First-principles data

HSE06 run on monoclinic HfO2 (P21/c), La atom occupying a Hf lattice site adjacent to a Ba atom occupying a Hf lattice site (remark: shallow levels aren't counted) finished: most negative stable charge state = -3 e
HSE06 run on HfZrO4 (Pc), W atom occupying a Hf lattice site adjacent to a Sc atom occupying a Hf lattice site, an ordered alloy (remark: some electrons of Sc_Hf–W_Hf(-5) may be the host's own; shallow levels aren't counted) finished: most negative stable charge state = -5 e